Simulation summary

Calculations on a free-standing (100) film of 6 cation layers cut from polar orthorhombic (Pca21) Hf0.5Zr0.5O2 (polar axis c, Hf and Zr in alternate planes, 1×2 cell, bare, doped with 1 Ce for Hf per 51 Å² cell, dopants in the second cation layer at the face with the lower vacuum level before doping) with one-shot HSE06 on r²SCAN+rVV10 orbitals and geometries (remark: the same calculation in r2SCAN+rVV10 missed its lab check) yield a segregation energy from the film's middle (negative if favorable) of -0.054 eV per Ce.
Calculations on a Pca2_1 HfO<sub>2</sub> (100) slab in vacuum (6 cation layers) (polar axis c, 1×2 cell, bare, doped with 1 Ce for Hf per 51 Å² cell, dopants in the second cation layer) with one-shot HSE06 on r²SCAN+rVV10 orbitals and geometries (remark: the same calculation in r2SCAN+rVV10 missed its lab check) yield a segregation energy from the film's middle (negative if favorable) of -0.079 eV per Ce.